Computed values

compound, case, theory, remark, result
a-SiO2 with a surface OH coverage of 4.1 per nm², "reaction [C8H11O2Si]* + Ru(tmm)(CO)3 → [C8H11O2Si]Ru(tmm)(CO)2* + CO (Ru(tmm)(CO)3 = tricarbonyl(trimethylenemethane)ruthenium) at a full inhibitor layer of trimethoxy(phenyl)silane (bound by SiPh(OMe)3 + H* → SiC8H11O2* + CH4O; 2.1 per nm²), less one molecule per cell,, slab cell with a surface area of 1.45 nm²", ωB97M-V//r2SCAN+rVV10, not checked against measurements; one patch of a glass that a learned potential made; the reference layer relaxed to a lower form; the slab has a lower form, reaction energy (from the separated reactants to the adsorbed products) 1.07 eV
bare Ru(0001) surface, "reaction SiMe2(nBu)(NMe2) → C8H20NSi* + H* (by C-H scission; SiMe2(nBu)(NMe2) = butyl(dimethylamino)dimethylsilane), slab cell with a surface area of 1.01 nm²", rev-vdW-DF2//r2SCAN+rVV10, not checked against measurements, "reaction energy (from the separated reactants to the adsorbed products, with the surface annealed) -2.10 eV"
reaction Mo(PhMe)2* → Mo(cyclo[C(CH2)CHCHCHCHCH])(PhMe)* + H* on Mo(110), -, optB88-vdW//rev-vdW-DF2, this method puts whole depositions too far uphill, reaction energy (each species adsorbed separately) -3.22 eV
elementary step SiFN(CH3)2* → SiN(CH3)2* + F* at the Ni/Si-terminated (111) surface of NiSi, -, r2SCAN+rVV10//rev-vdW-DF2, not checked against measurements; the surface itself rearranges, reaction energy (each species adsorbed separately) -0.38 eV
silicon (100)-(2×1) with a single chlorine on each dimer atom, "etch step (*Ge)2(*SiCl)SiCl + Cl(g) → (*Ge)2SiCl2 + *SiCl• (Cl• breaking the Si-Si dimer bond; Ge in place of two of the site's Si neighbours), A = 1.18 nm² per surface cell", rev-vdW-DF2//r2SCAN+rVV10, not checked against measurements; other bonds change too; without the halogen atom's spin-orbit coupling, reaction energy (from the separated reactants to the product) -1.55 eV
Ge(100)-p(2×2) with tilted dimers and no adsorbates, "reaction MoO2Cl* → MoO2* + Cl* (further dissociation; following MoO2Cl2 → MoO2Cl* + Cl*; the grafted Mo is bonded to three Ge of the surface), lateral cell area of 1.28 nm²", r2SCAN+rVV10, not checked against measurements, reaction energy 0.59 eV
"cleavage of chlorine from surface-bound SiCl2F2, with SiClF2 and Cl both staying adsorbed, on C54-TiSi2(111) terminated by silicon", -, r2SCAN+rVV10//rev-vdW-DF2, not checked against measurements, reaction energy (each species adsorbed separately) -0.44 eV